Sn3P4 (space group P-43m) was studied in PET-OMat-S (machine-learned potential) (remark: without LO-TO splitting), where its highest Γ-point phonon frequency equals 308 cm⁻¹.